| crystal | symmetry | functional | remark | result |
|---|---|---|---|---|
| rhombohedral hafnium antimonide (HfSb) | No. 160 | BEEF-vdW | doubtful: it includes the strain energy of another functional's geometry | heat of formation -0.31 eV per atom |
| Ti5Cd2 | C2/m | GGA-PBEsol | - | heat of formation 0.02 eV per atom |
| tetragonal Sr2Hg3ZnGa4 intermetallic | No. 115 | r2SCAN meta-GGA | - | lowest q = 0 optical phonon frequency ν_opt (minus sign if imaginary) 24.19 cm-1 |
| tetragonal Sn4PdNiOs2Ta4 | No. 82 | r2SCAN meta-GGA | - | average electron effective mass 0.67 m₀ |